Simulation summary

Mn3V2O8 in P-1 / CHGNet 0.3.0 (machine-learned potential) / lowest optical phonon frequency at Γ (imaginary shown as negative): -46.67 1/cm